{"compound": "Cs2SrZn2S4", "space_group": "C2/m", "method": "HSE06", "lattice constant a [Å]": 16.02, "lattice constant b [Å]": 4.139, "lattice constant c [Å]": 8.237, "density [g/cm³]": 3.964, "mean distance to the nearest neighbour [Å]": 2.661, "β of the conventional cell [°]": 110.0}
{"compound": "Cs8AgAuBr6", "space_group": "Immm", "method": "MACE-MPA-0 (machine-learned potential)", "shear modulus (Hill average) [GPa]": 3.54, "Young's modulus (Hill average) [GPa]": 9.17, "highest zone-centre vibration of the computed cell [cm⁻¹]": 76.82, "energy of mixing from Cs4AuBr3 and Cs4AgBr3 in the Cmmm structure [meV/atom]": 0.764, "Poisson's ratio (Hill average)": 0.297, "longitudinal speed of sound in a polycrystal [km/s]": 1.794}
{"compound": "SrZnBiH", "space_group": "P3m1", "system": "(11-20) surface, 11.2 Å film", "method": "PET-OMat-S (machine-learned potential)", "surface energy [J/m2]": 0.44}
{"compound": "L12 CoPt3", "method": "LDA", "density of states within about 0.4 eV of the Fermi level [states/eV per atom]": 1.389, "spin polarisation near the Fermi level [%]": -41.62, "largest spin moment on one atom [μB]": 1.746, "experiment": "ordered moment 1.64 μB (Cu3Au type, for Co, atomically ordered)"}
{"compound": "USb", "space_group": "Fm-3m", "method": "PBEsol", "lattice constant a [Å]": 6.091, "experiment": "a = 6.197 Å (NaCl structure)"}
{"compound": "Na2AgAsS4", "space_group": "I-4", "system": "(100) surface, 7.0 Å film", "method": "LDA", "remark": "doubtful: it includes the strain energy of another functional's geometry", "surface energy [J/m2]": 0.35}
{"compound": "ZrPt2Se5Te", "space_group": "Cm", "system": "sheet, 2-layer-thick film", "method": "optB88-vdW", "hole mass (harmonic mean over directions) [m_e]": 0.690}
{"compound": "Ba4AsP(101) surface", "space_group": "P4/mmm", "system": "13.2 Å slab", "method": "HSE06", "calculated band gap [eV]": 0.00}
{"compound": "In2Al(001) surface", "space_group": "C2/c", "system": "13.3 Å slab", "method": "r2SCAN", "density of states within about 0.2 eV of the Fermi level [states/eV per atom]": 0.425}
{"compound": "SrPdP", "space_group": "P63/mmc", "system": "As atom occupying a P lattice site, 1-in-8 replacement", "method": "r2SCAN", "remark": "doubtful", "density of states within about 0.4 eV of the Fermi level [states/eV per atom]": 0.489}
{"compound": "orthorhombic dicobalt silicide", "method": "HSE06", "density of states within about 0.4 eV of the Fermi level [states/eV per atom]": 0.198, "spin polarisation near the Fermi level [%]": 0.76, "largest spin moment on one atom [μB]": 1.829}
{"compound": "Na2PtI6", "space_group": "R-3", "system": "sheet, 2-layer-thick film", "method": "r2SCAN+D3(BJ)", "ionization potential [eV]": 6.55}
{"compound": "La4HfAs5", "space_group": "I4", "system": "(100) surface, 14.1 Å film", "method": "PBEsol", "mean distance to the nearest neighbour [Å]": 2.811, "distance between the film's outermost nuclei [Å]": 13.43, "shortest distance between two atoms [Å]": 2.567}
{"compound": "Ba3Al4", "space_group": "Immm", "method": "PBEsol", "bulk modulus [GPa]": 26}
{"compound": "KLiMnCl6", "space_group": "P312", "system": "neutral O at an interstitial site, supercell size: 27 atoms", "method": "PBEsol+U", "remark": "doubtful", "calculated widest gap near the Fermi level [eV]": 1.402}
{"compound": "PtPd4Se8", "space_group": "R-3m", "system": "Mo atom occupying a Pd lattice site (site 1 of 2), doped with 6.25% molybdenum", "method": "MS0", "density of states within about 0.4 eV of the Fermi level [states/eV per atom]": 0.389}
{"compound": "Ba2Au", "space_group": "P-3m1", "system": "Ag atom occupying an Au lattice site, 1-in-9 replacement", "method": "r2SCAN", "lattice constant a [Å]": 4.773, "lattice constant c [Å]": 7.711, "mean distance from the doped site to its 6 nearest neighbours [Å]": 3.323, "change in volume per atom [%]": 0.454}
{"compound": "BaCuAs", "space_group": "P213", "system": "neutral Cu vacancy, 24-atom cell", "method": "r2SCAN", "calculated widest gap near the Fermi level [eV]": 0.993, "calculated gap between filled and empty levels [eV]": 0.000}
{"compound": "Ba4SSe3(11-20) surface", "space_group": "R-3m", "system": "6.9 Å slab", "method": "SOGGA", "electron affinity [eV]": 2.39}
{"compound": "Hg4Zn2Se3Te3", "space_group": "Pm", "system": "Bi substituting for Te (next to 4 Hg), 1 in 6", "method": "r2SCAN0", "remark": "doubtful", "net spin moment of the cell [μB]": 0.250, "largest spin moment on one atom [μB]": 0.095}
{"compound": "Ca3ScCoO6", "space_group": "R-3c", "system": "Mg atom occupying a Co lattice site, 1-in-4 replacement", "method": "PBEsol", "remark": "doubtful", "substitution energy [eV]": -1.85}
{"compound": "ZrO2", "system": "(110) film, about 7 Å thick", "method": "LDA", "calculated smallest direct gap [eV]": 3.703}
{"compound": "In2Ga3P4As", "space_group": "Imm2", "method": "LMBJ", "hole mass (harmonic mean over directions) [m_e]": 0.271}
{"compound": "CaZn(11-20) surface", "space_group": "R-3m", "system": "10.9 Å slab", "method": "r2SCAN", "mean distance to the nearest neighbour [Å]": 2.778, "distance between the film's outermost nuclei [Å]": 8.597, "shortest distance between two atoms [Å]": 2.464}
{"compound": "BaZn2Bi2", "space_group": "P-3m1", "method": "r2SCAN", "volume [Å³/atom]": 31.2}
{"compound": "CoPtNi2Al4(110) surface", "space_group": "P4mm", "system": "8.1 Å slab", "method": "HSE06", "density of states within about 0.2 eV of the Fermi level [states/eV per atom]": 0.287, "spin polarisation near the Fermi level [%]": 12.23, "largest spin moment on one atom [μB]": 1.617}
{"compound": "W2TiMoTe8", "space_group": "Pmm2", "system": "neutral Te-site vacancy (next to 2 Mo and 1 W), 24-atom host supercell, chemical potentials taken from the elemental phases", "method": "HSE06", "remark": "doubtful: it includes the strain energy of another functional's geometry", "formation energy [eV]": 3.28}
{"compound": "Pd3CuZn", "space_group": "Cmcm", "method": "r2SCAN", "volume [Å³/atom]": 13.8}
{"compound": "SrCa3Pd4", "space_group": "P4/mmm", "system": "neutral Sr vacancy, 32-atom cell", "method": "r2SCAN", "density of states within about 0.4 eV of the Fermi level [states/eV per atom]": 0.388}
{"compound": "CsRb4Br5(001) surface", "space_group": "I4/mmm", "system": "17.3 Å slab", "method": "PBEsol", "electron affinity [eV]": 1.60}
{"compound": "LiScAuAl", "space_group": "F-43m", "system": "(110) surface, 9.0 Å film", "method": "TASK", "work function [eV]": 2.63}
{"compound": "RhGa3(100) surface", "space_group": "P42/mnm", "system": "9.7 Å slab", "method": "HSE06", "work function [eV]": 4.45}